Calculated properties

cubic RhPtScMg [F-43m] by optPBE-vdW -> theoretical band gap 0.00 eV
monoclinic Au2Rb6IBr3 [C2], keeping the Cs6Au2IBr3 lattice by DFT-r2SCAN (remark: without LO-TO splitting) -> top zone-centre optical mode 75 cm⁻¹
monoclinic Hg3MgSSe2Te [Cm], ε_biax = +2.4% in the (100) plane, all other strains zero by DFT-HSE06 -> theoretical band gap 0.64 eV
BiSeO [I4/mmm], +2% uniaxial strain along [001], other dimensions held by DFT-PBEsol -> mean nearest-neighbor separation 2.361 angstrom, shortest Se–X distance (X in the first shell) 2.368 angstrom, d_max from Se to its first coordination shell 2.368 angstrom
tetragonal V2Nb [I4_1/amd] by r2SCAN+SOC -> mean atomic volume 15.1 Å³ per atom
cubic InIrFeHf [F-43m] by PET-MAD-S 1.6 (machine-learned potential) -> lowest ω_opt(Γ) (< 0 if imaginary) 162.2 cm⁻¹
La3AlC [Pm-3m] by DFT-PBEsol -> mean atomic volume 27.1 Å³ per atom
tetragonal Co2Sr3O6 [I4/mmm] by DFT-r2SCAN (remark: doubtful: the run may have ended in a false, metastable or unconverged electronic or spin state; without LO-TO splitting) -> top zone-centre optical mode 661 cm⁻¹
orthorhombic PtNb4 [Fmmm] by DFT (LDA) -> near-Fermi-level density of states (DOS, window half-width ≈ 0.4 eV) 1.021 states/eV per atom
PtAgCu [I4mm], on the lattice of AuAgCu by r2SCAN+SOC -> near-Fermi-level density of states (DOS, window half-width ≈ 0.2 eV) 0.423 states/eV per atom, mean carrier speed at the Fermi energy 7.131 10⁵ m/s
tetragonal Tl2SbBi [I-42d] by DFT-PBEsol -> near-Fermi-level density of states (DOS, window half-width ≈ 0.2 eV) 0.188 states/eV per atom
rhombohedral Zn3Mg2SSe4 [R3m] by LDA+U -> theoretical minimum direct band gap 1.829 eV